Computed values

WZrS<sub>4</sub>, 2D slab, on the lattice of WMoS4 / vdW-DF-cx / DOS within ~0.2 eV of E<sub>F</sub> 0.461 states/eV per atom
cubic PbVO3 in Pm-3m / LDA+U (remark: doubtful) / largest on-site spin moment 1.143 μB